| compound | space group | case | method | E$_{vac}$ − E$_F$ [eV] |
|---|---|---|---|---|
| Sc4AgIn2Ga | R-3m | (10-10) surface, 4.2 Å film | HSE | 3.66 |